Computed values

Compound & Space group & Case & Theory & Result \\
\hline
Sn$_{3}$SiO$_{8}$ & C2/m & +1% biaxial strain parallel to (001) & PBEsol & orientationally averaged effective hole mass (harmonic average) 1.472 m₀; strain energy 1.915 meV atom⁻¹; average in-plane normal stress (+ tensile, − compressive) 3.000 GPa \\
Hf$_{4}$ZnSi & I422 & -1% strain applied along the [110] axis & PBE & mean lateral strain ε$_{lat}$ 0.311 % \\
GeSe & - & sheet, on the lattice of GeS & revPBE & ionization potential (IP) 4.10 eV \\
Ag2Hg & P6/mmm & - & r2SCAN & theoretical band-gap energy 0.00 eV \\